Simulation summary

According to DFT-HSE06, S substituting for Te in Cd2SeTe in P3m1 (1 in 9) (remark: doubtful: it includes the strain energy of another functional's geometry) has a substitution energy of -0.38 eV.
At the DFT-HSE06 level, Y on the Pd site (site 2 of 2) in TiAl3-type Pd3Ta (1 in 27) shows a substitution energy of 2.14 eV.
At the DFT-PBEsol level, As on the Pt site in fluorite-type Al2Pt (1 in 16) (remark: doubtful) shows a substitution energy of 1.41 eV.
According to DFT-HSE06, Cd on the Si site in Mn5Si3-type Zr5Si3 in P63/mcm (1 in 12) has a substitution energy of 2.75 eV.
According to DFT (LDA), Hg on the Zn site (site 2 of 2) in Zn2PdBa in R3m (1 in 16) (remark: doubtful: it includes the strain energy of another functional's geometry) has a substitution energy of -0.25 eV.
According to DFT-r2SCAN, Cd on the Li site in CuBa2LiP2 in P-6m2 (1 in 4) has a substitution energy of 1.03 eV.
According to DFT-PBEsol, Pb on the Si site in stannite-type ZnCu2SiTe4 (1 in 5) has a substitution energy of 0.25 eV.
According to MACE-MPA-0 (machine-learned potential), Ir on the Si site in alpha-quartz SiO2 in P3221 (1 in 9) (remark: doubtful) has a substitution energy of 9.60 eV.
At the DFT-r2SCAN level, Al on the Zn site in ZnSr4 in Pm-3m (1 in 8) shows a substitution energy of 0.38 eV.
At the rVV10 level, Sb on the Te site (4-fold site) in TaTe2Br2 in C2/m (1 in 16) shows a substitution energy of 0.55 eV.
According to MS1, Ge substituting for Si in Ta5B2Si in Fmmm (1 in 4) (remark: doubtful: it includes the strain energy of another functional's geometry) has a substitution energy of 0.23 eV.
At the optB88-vdW level, Cl on the Se site (next to 3 Cu and 3 Hf) in HfCu2Se3 in P-1 (1 in 12) (remark: doubtful: it includes the strain energy of another functional's geometry) shows a substitution energy of 0.47 eV.
At the DFT-HSE06 level, Ni substituting for Rh in IrRh2Co4 in C2/m (1 in 10) (remark: doubtful: it includes the strain energy of another functional's geometry) shows a substitution energy of -0.04 eV.
According to DFT-r2SCAN, Mg on the Au site in AuAcAsH in P3m1 (1 in 8) has a substitution energy of -0.17 eV.
According to DFT-HSE06, Fe substituting for Rh in V6RhGa in Pm-3 (1 in 4) has a substitution energy of 2.33 eV.
At the DFT-HSE06 level, Zn on the Cu site in Cu2K3RbAs2 in Pm (1 in 8) (remark: doubtful: it includes the strain energy of another functional's geometry) shows a substitution energy of 0.90 eV.
At the r2SCAN+rVV10 level, Ag substituting for Ir (site 2 of 2) in V3MnIr4 in Cmmm (1 in 16) (remark: doubtful: it includes the strain energy of another functional's geometry) shows a substitution energy of 2.63 eV.
According to r2SCAN+D4, Cs substituting for Rb in RbAgC2 in P4/mmm (1 in 8) has a substitution energy of 0.03 eV.
According to SOGGA, Ni substituting for Rh in ScHfIrRh in F-43m (1 in 8) (remark: doubtful: it includes the strain energy of another functional's geometry) has a substitution energy of 0.81 eV.
At the DFT-PBEsol level, B on the C site in InTi4SiC2 in P-6m2 (1 in 8) shows a substitution energy of 1.23 eV.
At the DFT-PBEsol level, Sc on the Zr site (site 2 of 2) in Zr3Sr2O8 in C2/m (1 in 6) shows a substitution energy of 2.65 eV.
At the DFT-r2SCAN level, Re substituting for In in zinc-blende InP in F-43m (1 in 16) shows a substitution energy of 2.30 eV.
According to r2SCAN+D3(BJ)-ATM, Y on the Nb site in Au2Nb in P6/mmm (1 in 9) (remark: doubtful: it includes the strain energy of another functional's geometry) has a substitution energy of -1.90 eV.
At the r2SCAN+rVV10 level, N substituting for O (2-fold site) in BaFe2B2O7 in R32 (1 in 28) (remark: not the ground state) shows a substitution energy of 4.60 eV.